DFT results

TiTa3B8 in P6/mmm was studied in r2SCAN, where its ΔEf equals -0.80 eV/atom. Sr8LaY7Te4S12 in R3m was studied in PBEsol, where its ΔEf equals -1.98 eV/atom.